Calculated properties

the gas-phase ligand exchange TiCpCl3 + AlH3 → TiHCl3 + AlH2Cp was studied in ωB97M-V on a saddle from the learned potential OrbMol-v2 (remark: not checked against measurements; DFT didn't confirm this saddle), where its transition-state electronic energy relative to the separated reactants (singlet path, step 2 of 2) equals 8.4 kJ/mol.
the oxidative addition reaction Pt(CH3)2(CO) + Cl2 → Pt(CH3)2Cl2(CO) in the gas phase was studied in r²SCAN-D4 on a saddle from the learned potential OrbMol-v2 (remark: not checked against measurements; DFT didn't confirm this saddle), where its transition-state electronic energy relative to the separated reactants (singlet path) equals -11.0 kJ/mol.
Within r²SCAN-D4 on a saddle from the learned potential OrbMol-v2, the gas-phase abstraction SiH2I2 + F → SiHI2 + HF (remark: not checked against measurements; DFT didn't confirm this saddle) is found to have a transition-state electronic energy relative to the separated reactants (doublet path) of -1.2 kJ/mol.
Within ωB97M-V on a saddle from the learned potential OrbMol-v2, the metathesis reaction PtF6 + In(CH3)3 → Pt(CH3)F5 + In(CH3)2F in the gas phase (remark: not checked against measurements; DFT didn't confirm this saddle; strong spin-orbit coupling is left out) is found to have a transition-state electronic energy relative to the separated reactants (triplet path, step 1 of 2) of -337.3 kJ/mol.
Within r²SCAN-D4 on a saddle from the learned potential OrbMol-v2, the gas-phase ligand exchange IrH(CO)4 + Zn(C2H5)2 → Ir(C2H5)(CO)4 + ZnH(C2H5) (remark: not checked against measurements; DFT didn't confirm this saddle) is found to have a transition-state electronic energy relative to the separated reactants (singlet path) of 233.5 kJ/mol.
the abstraction reaction SiHCl3 + F → SiCl3 + HF in the gas phase was studied in ωB97M-V on a saddle from the learned potential OrbMol-v2 (remark: not checked against measurements; DFT didn't confirm this saddle), where its transition-state electronic energy relative to the separated reactants (doublet path) equals -2.4 kJ/mol.
the metathesis reaction RhH2Cl + AlH3 → RhH3 + AlH2Cl in the gas phase was studied in PBE0-D3(BJ) on a saddle from the learned potential OrbMol-v2 (remark: not checked against measurements; DFT didn't confirm this saddle), where its transition-state electronic energy relative to the separated reactants (singlet path) equals -200.2 kJ/mol.
the gas-phase oxidative addition Ru(tmm)(CO)2 + PH3 → RuH(PH2)(tmm)(CO)2 (tmm: trimethylenemethane) was studied in PBE0-D3(BJ) on a saddle from the learned potential OrbMol-v2 (remark: not checked against measurements; DFT didn't confirm this saddle), where its transition-state electronic energy relative to the separated reactants (triplet path) equals 87.2 kJ/mol.
Within ωB97M-V on a saddle from the learned potential OrbMol-v2, the gas-phase oxidative addition TaHCp2 + PH3 → TaH2(PH2)Cp2 (remark: not checked against measurements; DFT didn't confirm this saddle; strong spin-orbit coupling is left out) is found to have a transition-state electronic energy relative to the separated reactants (triplet path) of 165.9 kJ/mol.
the gas-phase oxidative addition Cu(hfac) + NH3 → CuH(hfac)(NH2) (hfac: hexafluoroacetylacetonate) was studied in ωB97M-V on a saddle from the learned potential OrbMol-v2 (remark: not checked against measurements; DFT didn't confirm this saddle), where its transition-state electronic energy relative to the separated reactants (triplet path) equals 383.9 kJ/mol.
the gas-phase oxidative addition NbHCp2 + CH3OH → NbH2(CH3O)Cp2 was studied in r²SCAN-D4 on a saddle from the learned potential OrbMol-v2 (remark: not checked against measurements; DFT didn't confirm this saddle), where its transition-state electronic energy relative to the separated reactants (triplet path) equals 189.3 kJ/mol.
the gas-phase protolysis PtH2(CH3)Cp + H2 → PtH3Cp + CH4 was studied in PBE0-D3(BJ) on a saddle from the learned potential OrbMol-v2 (remark: not checked against measurements; DFT didn't confirm this saddle), where its transition-state electronic energy relative to the separated reactants (singlet path) equals 323.6 kJ/mol.